Task: estimate the GGA-PBEsol result for Sn2SiGe3 (space group P3m1) (remark: without LO-TO splitting).
Answer: ω_max(Γ) 336 cm-1

Task: estimate the N12 result for Bi2S2Te (space group C2/m, monoclinic).
Answer: reciprocal of the direction-averaged inverse hole effective mass 0.939 m_0

Q: What does GGA-PBEsol give for Tl4H3F (space group I4/mmm) (on the lattice of K4H3F) (remark: without LO-TO splitting)?
A: The ω_max(Γ) is 372 cm-1.

Task: estimate the MACE-MPA-0 (machine-learned potential) result for the Mn-Ni compound MnNi7 (space group Fm-3m, cubic) (-2.25% isotropic strain within the (001) plane) (remark: without LO-TO splitting).
Answer: ω_max(Γ) 300 cm-1

Q: What does DFT-LDA give for ZrNi2As2 (space group P-3m1)?
A: The calculated energy gap is 0.00 eV.

Q: What does GGA-PBEsol give for Ga2In2N3As (space group Cm, monoclinic)?
A: The atomic volume is 15.9 Å³/atom.

Task: estimate the rVV10 result for ZrSn2S2Se4 (space group P3m1, trigonal).
Answer: single-crystal elastic constant C13 15.64 GPa, single-crystal elastic constant C33 35.80 GPa, single-crystal elastic constant C44 8.31 GPa and Voigt-Reuss-Hill Poisson ratio ν_VRH 0.274

Task: estimate the GGA-PBEsol result for Ta2TiGeSi5 (space group C2, monoclinic) (remark: without LO-TO splitting).
Answer: ω_max(Γ) 401 cm-1

Q: What does BEEF-vdW give for the Hf-Zr-Pb compound HfZrPb (space group P4/nmm, tetragonal)?
A: The near-Fermi-level density of states (DOS, window half-width ≈ 0.2 eV) is 0.852 states/eV per atom.

Q: What does r2SCAN+D3(BJ)-ATM give for CaPdZnGe (space group R3m)?
A: The formation energy per atom is -0.55 eV atom⁻¹.

Q: What does MACE-MPA-0 (machine-learned potential) give for the Ti-Ir compound Ti3Ir (space group Fm-3m, cubic) (remark: without LO-TO splitting)?
A: The ω_max(Γ) is 217 cm-1.

Task: estimate the r²SCAN result for NaLiCa2AsP (space group Pmm2) (1 + 1 superlattice).
Answer: atomic volume 25.2 Å³/atom